Nb₂Mo₂O₁₁ (R-3m) by r2SCAN => ΔEf -2.45 eV/atom
Na3Li2Co3N3 (P-62m) by r2SCAN => ΔEf -0.22 eV/atom